* the reaction Ru(cymene)* → Ru(cyclo[C(C(CH3)2)CHCHC(CH3)CHCH])* + H* on Ru(10-11), cymene: p-cymene: harmonic transition-state theory on r2SCAN+rVV10//rev-vdW-DF2 (remark: the same calculation in rev-vdW-DF2 missed its lab check on barriers; an adsorbate's ring lies on the surface, and has nearly left its metal) log10 of the backward rate constant in s⁻¹ (300 °C, per site at unit coverages) -1.5
* 5-coordinated surface site of GaF3 (01-12), ligand transfer F* + NbCl5 → Cl* + NbFCl4, which hands Cl to a top Ga atom (originally bonded to 5 F), A = 2.01 nm² per surface cell: ωB97M-V//r2SCAN+rVV10 (remark: r2SCAN+rVV10 missed its lab check on barriers; a lower path may exist; no saddle was found; the ligand ends on another atom) activation barrier (from the adsorbed state) 1.26 eV
* lanthanum-doped HfO2 in the polar Pca2_1 phase, La on 12.5% of cation sites with compensating V_O on 3.12% of O sites, +2% biaxial strain relative to the polar phase's (001) plane, lowest-energy orientation for this phase, one Hf28La4O62 SQS cell: HSE06 on r2SCAN+rVV10 geometries (remark: not checked against measurements) calculated band gap (counting any defect levels) 5.45 eV
* fourth transition state in the aqueous cleavage of the Si-O bond of Si(NH2)2(OH)-OSiH3 (a cluster model of silicon oxynitride) by two HF, 3 further explicit waters, etchant at 1 mol/L, its parts already together, associative path; at this point: H transfer: B3LYP-D4/C-PCM Si-O distance (bond to the leaving group) 1.848 Å, magnitude of the imaginary frequency 91 cm-1
* gas-phase dissociative ionization e⁻ + HfCp(NH2)2 → HfCp(NH2) + NH2⁺ + 2 e⁻: CCSD(T)//ωB97X-D3(BJ) (remark: not checked against measurements) thermochemical threshold energy at 0 K 15.50 eV
* amorphous InGaZnO4 with 6.9 OH per nm², C atom (bonded to 3 H and Pt; one of 3 alike) of intact adsorbed Pt(MeCp)Me3, coverage 0.86 per nm²: r2SCAN+rVV10 (remark: one small patch, and a learned potential made the glass; the surface is metastable, as it has a lower form; partly dissociated, with a bond stretched by over 18%; a bond of the surface opens) bond length C-H 1.09 Å, bond length C-Pt 2.02 Å, height above the adsorbate-free surface's top heavy atom 2.8 Å
* single tungsten adatom at an A-type step, with its square microfacet, on Pd(111): r2SCAN+rVV10 (remark: this method missed its lab check on metal adatoms; the adatom is metastable, as it's lower once it enters or rearranges the surface; the slab's magnetism may be an artefact) adsorption energy at the step's foot, from the free atom (negative if bound) -6.935 eV
* a Si vacancy near the interface of SiO2 on relaxed Si0.25Ge0.75(001), 0.2 Å into the amorphous SiO2 from interface 1, at a site bonded to 2 O + 2 Si: r²SCAN (remark: one site in one model; one charge is only metastable; the defect moves or rebonds away from this site; includes a wider rearrangement of the stack; the same calculation in HSE06 missed its lab check) transition level above valence band of Si0.25Ge0.75 (0/-1) 0.75 eV
* interfacial Ni at coincident Cu(111)/Ti(0001), 1 solute per 0.66 nm², 4:3 surface unit cell match, twist angle 30°, Ti strain -0.6% and -0.6%: r²SCAN (remark: this method missed its lab check; an idealized interface, with no sites tried inside the Ti; the conductor would break within itself first) Rice-Wang change in the work of separation per solute atom (negative if embrittling) (solute on the Cu fracture surface) 0.34 eV, change in the work of separation per area (solute on the Cu fracture surface) 0.08 J/m²
* α-Al2O3, N at an interstitial site, net magnetization 1 μB (q = 0), 0 μB (q = -1), metastable geometry for q = -1: DD-r2SCAN (remark: such values missed their lab check) vertical emission energy if radiative (electron capture at charge 0) 3.38 eV, vertical photoionization energy (electron release from charge -1) 6.85 eV, vertical emission energy if radiative (hole capture at charge -1) 3.30 eV, vertical photoionization energy (hole release from charge 0) 6.77 eV
* SiO2(101) (α-cristobalite, 4.9 single silanols/nm²), band of the O-H stretch of weakly hydrogen-bonded OH bonded to Si (the higher in wavenumber of 2 such; one mode per cell) at the reacting site after the step O-SiMe3* + ZnEt2 → O-ZnEt* + SiMe3Et (earlier: SiMe3(NMe2) binds at O-H and loses NMe2 as HNMe2), A_cell = 1.6 nm²: PBEsol (remark: not checked against measurements; the product may have lower forms) infrared intensity (per cell, field normal to the surface) 120 km/mol
* N vacancy close to the GaN(1-100)/SiO2 interface, 3.3 Å into the GaN from interface 1, site bonded to 4 Ga: TASK (remark: one site in one model; the same calculation in HSE06 missed its lab check) effective correlation energy U (charge +2) -0.15 eV, effective correlation energy U (charge +1) 2.63 eV, effective correlation energy U (charge 0) 0.12 eV
* amorphous oxide of Ga and Zn in the atomic ratio 2:1, Ga atom (neighbours O at 1.86, 1.97, 2.04 and 2.09 Å; H at 1.60 Å; nearest metal Zn at 2.91 Å; 1.6 Å from the defect) at an O vacancy holding two H (charge 0; as two H on metals; the missing O was bonded to 2 Ga and 2 Zn; nearest metals Zn at 1.7 Å, Ga at 2.0 Å, Ga at 2.2 Å, Zn at 2.4 Å and Zn at 3.5 Å): LAK ΔSCF on r2SCAN geometries (remark: not checked against measurements; a learned potential made the glass) core-level Ga 2p binding-energy shift (relative to its element's mean in the defect-free film) -0.06 eV
* interstitial O near the interface of amorphous Al2O3 on bixbyite In2O3(001), 0.4 Å into the amorphous Al2O3 from interface 2, bonded to 2 Al + 1 In at charge +2, bonded to 4 Al at charge -2: HSE06 (remark: one site in one model; the glass itself may hold the carrier; the defect moves or rebonds away from this site; its depth differs with its charge; a lower state of another sort isn't counted; this method missed its lab check) transition level above valence band of bixbyite In2O3 (+2/+1) 0.48 eV, transition level below conduction band of bixbyite In2O3 (+2/+1) 2.12 eV, transition level above valence band of amorphous Al2O3 (+2/+1) 0.09 eV, transition level below conduction band of amorphous Al2O3 (+2/+1) 5.34 eV
* gaseous TaCl5(py), name: pentachloro(pyridine)tantalum: G0W0@ωB97X-D3(BJ)//ωB97X-D3(BJ) (remark: not checked against measurements) binding energy of occupied level 25 (counted from the highest, with levels of like energy grouped) 30.4 eV
* Ru solute at the Σ13(320)[001] symmetric tilt grain boundary of fcc Cu, substitutional (Cu replaced), solute loading 4.34 atoms per nm²: r²SCAN (remark: the functionals differ on the solute's moment) magnetic moment of the Ru solute 1.12 μB
* wurtzite AlN co-doped with Mg (16.7% of cation sites) and Hf (16.7% of cation sites), (0001)-oriented film at -2% epitaxial strain, biaxial, one Al32Mg8Hf8N48 special quasirandom structure, uniform switching through the hexagonal layered (h-BN-type) phase: PBEsol (remark: the same calculation in r2SCAN+rVV10 missed its lab check; real films switch at far lower fields) intrinsic coercive field from the path's steepest slope (forward) 30.2 MV/cm, intrinsic coercive field from the path's steepest slope (backward) 29.8 MV/cm
* (2×1)-reconstructed Si(100) carrying one F on every dimer atom, etch step F(g) → F (on the site's own Si), with the surface's Ge-Si (the named bond) parted (the first reaction of F• near the Si-Ge back bond of (*Ge)2(*SiF)SiF; Ge in place of two of the site's Si neighbours), A = 1.18 nm² per surface cell: HSE06-D3(BJ)//r2SCAN+rVV10 (remark: this method missed its lab check on barriers; a barrierless path may exist; a lower path may exist; another bond may react more easily; semilocal DFT tends to lower or remove radicals' barriers; the etchant has already bound at the start; the path was followed in a higher electronic state; the saddle may be that of another motion) activation barrier (from the start of the path) 0.30 eV, transition-state energy (relative to the separated reactants) -2.13 eV
* monoclinic ZrO2, Zr-site Ru, charge -3, spin 1/2, about C1 symmetry, nucleus: O with 1 Ru at 2.06 Å and 3 Zr at 2.10 to 2.22 Å, 2.06 Å from the atom with the most spin: HSE06 (remark: this charge is never the stable one) isotropic ¹⁷O hyperfine coupling a -9.78 MHz, axial ¹⁷O hyperfine coupling b (A∥ = a + 2b) -6.39 MHz, quadrupole coupling eQVzz/h of ¹⁷O -2.37 MHz, field-gradient asymmetry η 0.38, net spin on the atom (in its Voronoi cell) 0.037 electrons, net s spin on the atom (in its PAW sphere) 0.001 electrons
* Ti(NMe2)4 adsorbed on fluorinated bixbyite In2O3(111), with 3.4 bridging F per nm², undissociated, 0.56 molecules/nm²: r2SCAN+rVV10 (remark: a bond of the surface opens) net Bader charge on the adsorbate 0.31 e, vacuum level shift on adsorption -1.18 eV
* ligand redistribution TaH2I3(g) + SiH4(g) → TaH3I2(g) + SiH3I(g): ωB97X-D3(BJ) reaction entropy at 298 K and 1 bar 36.4 J/(mol K), zero-point contribution to the reaction enthalpy -2.6 kJ/mol
* bare InP(110) following bromine adsorption, 10.9 × 10¹⁴ cm⁻² Br added, reaction 1/2 Br2(g) → Br(surface), A = 1.47 nm² per surface cell: rev-vdW-DF2//r2SCAN+rVV10 (remark: r2SCAN+rVV10 missed its lab check on metals; a rebuilt layer, which a real surface needn't reach) mean reaction energy (from zero up to this coverage) -1.30 eV, mean reaction energy (from 8.2 per nm² up to this coverage) -0.94 eV
* cubic diamond (C), defect pair of N at a substitutional site and S at a substitutional site, charge 0, spin 1/2, about Cs symmetry, nucleus: N with 3 C at 1.44 to 1.45 Å, part of the defect, 2.13 Å from the atom with the most spin: HSE06 (remark: this charge is never the stable one) principal ¹⁴N hyperfine value (smallest in size) 0.12 MHz, principal ¹⁴N hyperfine value (middle in size) -0.45 MHz, principal ¹⁴N hyperfine value (largest in size) 1.66 MHz, core-polarization part of the isotropic ¹⁴N hyperfine coupling -0.60 MHz
* alpha-SnO (P4/nmm), defect pair of O-site F and Sn-site In, q = 0: r²SCAN Bader charge of O (one atom 2.2 Å from the defect's centre) -1.30 e, Bader charge of O (one atom 2.3 Å from the defect's centre) -1.31 e, Bader charge of O (one atom 2.9 Å from the defect's centre) -1.31 e, Bader charge of Sn (mean over 2 atoms 2.9 Å from the defect's centre) 1.33 e, Bader charge of Sn (one atom 3.0 Å from the defect's centre) 1.33 e, Bader charge of O (mean over 2 atoms 3.5 Å from the defect's centre) -1.31 e